{"formula": "wurtz-stannite Cu₂MnSiSe₄", "case": "Co_Cu center, 1 out of 8", "xc": "PBEsol+DMFT", "highest long-lived on-site d-electron moment in the paramagnetic (PM) phase [μB]": 4.823, "maximum instantaneous local moment of a d shell [μB]": 4.842}
{"formula": "Pd1 S2 V1", "sg": "No. 187", "case": "(112̄0) surface plane, slab thickness = 9.2 Å", "xc": "PBEsol+DMFT", "highest long-lived on-site d-electron moment in the paramagnetic (PM) phase [μB]": 0.438, "maximum instantaneous local moment of a d shell [μB]": 1.867, "quasiparticle mass enhancement": 1.323}
{"formula": "C3 Nb1 Si2", "sg": "No. 44", "case": "(010) surface plane, slab thickness = 9.7 Å", "xc": "PBEsol+DMFT", "highest long-lived on-site d-electron moment in the paramagnetic (PM) phase [μB]": 0.098, "maximum instantaneous local moment of a d shell [μB]": 1.622, "quasiparticle mass enhancement": 1.051}
{"formula": "Al2 Cu1 O4", "sg": "No. 141", "xc": "PBEsol+DMFT", "highest long-lived on-site d-electron moment in the paramagnetic (PM) phase [μB]": 0.945, "maximum instantaneous local moment of a d shell [μB]": 0.975}
{"formula": "TiCo2Ga", "sg": "Fm-3m", "xc": "PBEsol+DMFT", "highest long-lived on-site d-electron moment in the paramagnetic (PM) phase [μB]": 0.365, "maximum instantaneous local moment of a d shell [μB]": 1.577}
{"formula": "hexagonal Mn₃Ge", "sg": "No. 194", "case": "Sc_Mn center, 1 out of 18", "xc": "PBEsol+DMFT", "highest long-lived on-site d-electron moment in the paramagnetic (PM) phase [μB]": 2.962, "maximum instantaneous local moment of a d shell [μB]": 3.278}
{"formula": "Ir1 Ru2 Si3", "sg": "No. 123", "case": "(101) surface plane, slab thickness = 5.6 Å", "xc": "PBEsol+DMFT", "highest long-lived on-site d-electron moment in the paramagnetic (PM) phase [μB]": 0.126, "maximum instantaneous local moment of a d shell [μB]": 1.425, "quasiparticle mass enhancement": 1.095}
{"formula": "Co1 Fe2 Mn6", "sg": "No. 71", "xc": "PBEsol+DMFT", "highest long-lived on-site d-electron moment in the paramagnetic (PM) phase [μB]": 1.493, "maximum instantaneous local moment of a d shell [μB]": 2.405}